CaAuIn2 (Cmcm), Na substituting for Ca, 1 in 8 by r²SCAN (remark: doubtful) => substitution energy E$_{sub}$ 1.05 eV
D022 NbPd$_{3}$ (I4/mmm, no. 139), Ca substituting for Nb, 1 out of 9 by r²SCAN => substitution energy E$_{sub}$ -0.32 eV